| Compound | Symmetry | Case | Functional | Remark | Result |
|---|---|---|---|---|---|
| WTiC | P-3m1 | - | HSE06 hybrid DFT | - | volume 12.4 Å³/atom |
| PdPtNi$_2$GeSi | P4mm | - | optB88-vdW | doubtful: it includes the strain energy of another functional's geometry | energy of mixing from Pt2Ni2GeSi and Pd2Ni2GeSi in the P4mm structure -10.12 meV/atom |
| ZnAlAsS | R3m | under biaxial strain of -1.2% in the (0001) plane | MACE-MPA-0 (machine-learned potential) | - | volume 21.6 Å³/atom |
| ordered Ga$_{0.25}$Al$_{0.75}$As | P-43m | (001) in-plane biaxial strain of +3%, no out-of-plane cell relaxation | DFT (PBEsol) | - | energy relative to the unstrained cell 19.40 meV/atom; mean in-plane stress, positive in tension 4.263 GPa |
| TiRhCu | C2/c | +4.5% biaxial strain in the (010) plane, other dimensions held | r²SCAN+D3(BJ)-ATM | - | density of states within about 0.2 eV of the Fermi level 0.504 states/eV per atom; energy relative to the unstrained cell 69.39 meV/atom; mean in-plane stress, positive in tension 15.95 GPa |
| Sr$_3$PCl$_3$ | Pm-3m | - | PBEsol+D3(BJ)+SOC | - | hole mass (harmonic mean over directions) 0.418 m_e |
| PbGe$_7$ | I-42m | - | HSE06 hybrid DFT | - | theoretical band gap 0.00 eV |
| AgHg2BSe4 | I-4 | -1.6% biaxial strain in the (001) plane | r2SCAN meta-GGA | - | lowest optical phonon at the zone centre (negative if imaginary) 11.95 cm⁻¹ |
| ZnGeAs$_2$ | I-42d | keeping the ZnGeP$_2$ lattice | r2SCAN meta-GGA | - | mean distance to the nearest neighbour 2.343 Å; mean distance from the As site to its 4 nearest neighbours 2.346 Å |
| Ti4C3N | Pm-3m | - | MS2 | - | density of states within about 0.2 eV of the Fermi level 0.204 states/eV per atom |
| Mg2SrS3 | P-3m1 | - | DFT-LDA | - | lowest optical phonon at the zone centre (negative if imaginary) 108.5 cm⁻¹; mean electronic relative permittivity 5.567; long-wavelength refractive index (mean over directions) 2.360; birefringence (extraordinary less ordinary index) 0.031 |
| In$_5$NP$_2$As$_2$ | R3m | 4 GPa | DFT (PBEsol) | without LO-TO splitting | highest zone-center phonon frequency 516 cm-1 |
| Ba$_2$Ca$_2$BiTe$_2$Br | I4/mmm | - | AM05 | - | volume 37.8 Å³/atom |
| MnGaF6 | R-3 | - | PBEsol+DMFT | - | largest lasting moment of a d shell in the paramagnet 3.906 μB; largest instantaneous moment of a d shell 3.950 μB |
| Ba3SrCl8 | Pm-3m | - | revTPSS | doubtful: it includes the strain energy of another functional's geometry | formation energy -2.64 eV/atom |
| Ti3Mo5 | Im-3m | - | r2SCAN meta-GGA | - | density of states within about 0.2 eV of the Fermi level 1.295 states/eV per atom |